r2SCAN predicts that Au7Rb3 (Cmmm) has an intrinsic (phonon-limited) resistivity along the easy transport direction at room temperature of 18.98 μΩ·cm.
PBEsol predicts that MnAlB4 (P6/mmm) has an intrinsic (phonon-limited) resistivity along the easy transport direction at room temperature of 23.23 μΩ·cm, an abs(mean current spin polarization), e–ph scattering only of 0.00 % and a highest spin polarisation of the phonon-limited conductivity along any direction of 0.00 %.
PBEsol gives Ru4Zr3Sc (Im-3m) an intrinsic (phonon-limited) resistivity along the easy transport direction at room temperature of 4.15 μΩ·cm, a ratio of the largest to the smallest principal resistivity of 1.00, a phonon-limited electrical resistivity at 77 K from the Ziman formula of 0.55 μΩ·cm, a phonon-limited TCR at room temperature of 0.371 % per K, a Drude transport lifetime τ_tr at room temperature of 40.5 fs and a DFT-PBEsol intraband plasma frequency of 5.40 eV.
r2SCAN predicts that Sn2NiLa (Cmcm) has an intrinsic (phonon-limited) resistivity along the easy transport direction at room temperature of 21.67 μΩ·cm, a ratio of the largest to the smallest principal resistivity of 1.71, a r2SCAN electron-phonon resistivity at 77 K in the Ziman approximation of 5.36 μΩ·cm, a phonon-limited (1/ρ)(dρ/dT) at room temperature from r2SCAN of 0.347 % per K, a Drude relaxation time at room temperature (r2SCAN) of 11.4 fs and a Drude plasma frequency calculated with r2SCAN of 4.02 eV.
r2SCAN predicts that Ni3InGeSi (P-6m2) (spin-orbit: if heavy) has an intrinsic (phonon-limited) resistivity along the easy transport direction at room temperature of 7.82 μΩ·cm, a ratio of the largest to the smallest principal resistivity of 3.42, an electrical resistivity due to phonon scattering at 77 K in the Ziman approximation, using r2SCAN with any correction for spin-orbit interaction of 2.48 μΩ·cm, a (1/ρ)(dρ/dT) of the phonon-limited resistivity at room temperature in r2SCAN with any SOC correction of 0.361 % per K, an electron transport relaxation time τ_tr at room temperature (Drude model, r2SCAN, incl. any SOC correction) of 14.6 fs and a plasma frequency (r2SCAN, with any SOC correction) of 4.76 eV.
PBEsol predicts that Al3Fe3Mn2 (C2/m) has an intrinsic (phonon-limited) resistivity along the easy transport direction at room temperature of 30.64 μΩ·cm, a mean spin polarization of the phonon-limited electrical conductivity of 32 %, an abs(mean current spin polarization), e–ph scattering only of 32 % and a highest spin polarisation of the phonon-limited conductivity along any direction of 65 %.
PBEsol predicts that AgCa2N (P-1) has an intrinsic (phonon-limited) resistivity along the easy transport direction at room temperature of 17.15 μΩ·cm, a ratio of the largest to the smallest principal resistivity of 16.79, a phonon-limited electrical resistivity at 77 K from the Ziman formula of 5.72 μΩ·cm, a phonon-limited TCR at room temperature of 0.365 % per K, a Drude transport lifetime τ_tr at room temperature of 29.0 fs and a DFT-PBEsol intraband plasma frequency of 2.30 eV.
PBEsol gives CdAgPd2 (I4/mmm) an intrinsic (phonon-limited) resistivity along the easy transport direction at room temperature of 1.63 μΩ·cm, a ratio of the largest to the smallest principal resistivity of 1.52, a phonon-limited electrical resistivity at 77 K from the Ziman formula of 0.39 μΩ·cm, a phonon-limited TCR at room temperature of 0.352 % per K, a Drude transport lifetime τ_tr at room temperature of 53.2 fs and a DFT-PBEsol intraband plasma frequency of 6.60 eV.